Simulation summary

[r2SCAN+rVV10 with HSE06 band edges] P63/mmc MoTe2(0001) on P42/mnm ZnF2(100): valence-band edge of the film above that of the substrate = 4.97 eV, conduction-band edge of the film above that of the substrate = 0.0286 eV
[r2SCAN+rVV10 with HSE06 band edges] Fd-3m La2Hf2O7(110) on I-42d CuInS2(110): valence-band edge of the film above that of the substrate = -2.70 eV, conduction-band edge of the film above that of the substrate = 2.02 eV
[r2SCAN+rVV10 with HSE06 band edges] C2/c SrGeO3(10-1) on Pnnm CaBr2(100): valence-band edge of the film above that of the substrate = -1.17 eV, conduction-band edge of the film above that of the substrate = -1.78 eV
[r2SCAN+rVV10 with HSE06 band edges] BeTe(110) [F-43m] on top of BaSnO3(110) [Pm-3m], fit 4: valence-band edge of the film above that of the substrate = 2.23 eV, conduction-band edge of the film above that of the substrate = 2.03 eV